{"compound": "NaAg2PO4", "space_group": "I-42m", "method": "r²SCAN", "electron effective mass m* [m₀]": 0.44}
{"compound": "CaNi3Zn2", "space_group": "P6/mmm", "method": "r²SCAN", "average Ca Bader charge [e]": 1.37, "average Ni Bader charge [e]": -0.42, "average Zn Bader charge [e]": -0.05}
{"compound": "C3H3KO3", "space_group": "P21/c", "method": "r2SCAN+rVV10", "average Bader volume per K atom [Å^3]": 19.7, "average Bader volume per H atom [Å^3]": 6.7, "average Bader volume per C atom [Å^3]": 7.5, "average Bader volume per O atom [Å^3]": 18.2}
{"compound": "Tl₅Ce₂F₁₂", "space_group": "C2/m", "method": "HSE", "calculated band gap [eV]": 0.19}
{"compound": "Ni₄PdAu", "space_group": "F4̄3m", "method": "r²SCAN", "σ_abs/V for a small spherical nanoparticle in water at λ = 400–700 nm [μm²/μm³]": 17, "σ_abs/V for a small spherical nanoparticle in water at λ = 700–1350 nm [μm²/μm³]": 4.2}
{"compound": "KLaSiS4", "space_group": "P21", "method": "r2SCAN+rVV10 shifted to the HSE06 gap", "n(0)": 2.17, "electronic part of the relative permittivity (εel)": 4.71, "589 nm refractive index": 2.25, "Δn (long-wavelength limit)": 0.072, "birefringence at a wavelength of 589 nm": 0.087, "νd": 19}
{"compound": "LiAg₂Br₂Cl", "space_group": "Cmc2₁", "method": "HSE", "calculated band gap [eV]": 3.42}
{"compound": "Cs2CeHgCl6", "space_group": "Pmmn", "method": "r2SCAN+rVV10", "energy above the convex hull [meV atom⁻¹]": 148, "cohesive energy Ec [eV per atom]": 3.53, "density ρ [g/cm^3]": 3.53, "formation energy with SOC [eV per atom]": -2.069}
{"compound": "Ca6As2PI3", "space_group": "C2/m", "method": "r2SCAN+rVV10", "hole effective mass along the b axis [m₀]": 1.6, "mh* along a [m₀]": 1.6, "out-of-plane hole effective mass (⊥ ab) [m₀]": 2.6}
{"compound": "Ta₂V₃Cu", "space_group": "P6₃/mmc", "method": "r²SCAN", "bulk modulus K [GPa]": 206}
{"compound": "ScAg₂Zn₆", "space_group": "Immm", "method": "r²SCAN", "imaginary part of the dielectric constant due to interband transitions at 3 eV": 11, "imaginary part of the dielectric constant due to interband transitions at 5 eV": 5.8}
{"compound": "Sr₅CaSb₄", "space_group": "C2/m", "method": "r2SCAN+rVV10 shifted to the HSE06 gap", "n(0)": 2.99, "electronic part of the relative permittivity (εel)": 8.95, "589 nm refractive index": 3.57, "Δn (long-wavelength limit)": 0.245, "birefringence at a wavelength of 589 nm": 0.404, "absorption threshold for vertical transitions at α = 1 μm⁻¹ [eV]": 0.77}